Computed values

Q: What does r2SCAN meta-GGA give for Ga8NiSc2(112) (P4/mmm, No. 123) (NSP calculation)?
A: The surface energy is 1.07 J/m2.

Task: estimate the r2SCAN meta-GGA result for the (11-1) surface of Th5Rh2 (C2/c).
Answer: surface energy 1.19 J/m2

Q: What does r²SCAN+rVV10 give for ZnCuAgGeTe4(213) (I-4, No. 82)?
A: The surface energy is 0.49 J/m2.

Task: estimate the r2SCAN meta-GGA result for gamma-yttrium disilicate(100) (remark: perhaps lowered by a distortion).
Answer: surface energy 1.23 J/m2

Task: estimate the r²SCAN+rVV10 result for SnBeAg2S4(001) (I-42m, No. 121).
Answer: surface energy 0.69 J/m2

Q: What does r2SCAN meta-GGA give for the (101) surface of LaAg8Al4 (I4/mmm)?
A: The surface energy is 1.10 J/m2.

Task: estimate the r²SCAN+rVV10 result for In2GeTe(102) (I-42d, No. 122).
Answer: surface energy 0.60 J/m2

Task: estimate the r2SCAN meta-GGA result for ScBiO4(112) (I41md, No. 109) (remark: may be polar).
Answer: surface energy 1.26 J/m2

Q: What does r2SCAN meta-GGA give for Ag2Ba(10-11) (Imma, No. 74)?
A: The surface energy is 0.52 J/m2.

Task: estimate the r2SCAN meta-GGA result for IrBa3O6(001) (C2/m, No. 12).
Answer: surface energy 0.83 J/m2

Task: estimate the r²SCAN+rVV10 result for Sr2SbH(111) (P4/nmm, No. 129).
Answer: surface energy 0.66 J/m2

Task: estimate the r²SCAN+rVV10 result for the (110) surface of MgHgCd2S4 (I-42m).
Answer: surface energy 0.58 J/m2

Task: estimate the r²SCAN+rVV10 result for BiSn2Ga(100) (I-42d, No. 122).
Answer: surface energy 0.65 J/m2

Task: estimate the r2SCAN meta-GGA result for the (001) surface of HfZr2N4 (Cmcm).
Answer: surface energy 1.30 J/m2

Q: What does r2SCAN meta-GGA give for the (201) surface of LaYO2(O2) (P21/m)?
A: The surface energy is 0.95 J/m2.

Q: What does r²SCAN+rVV10 give for Ba2KO(010) (Cmme, No. 67)?
A: The surface energy is 0.18 J/m2.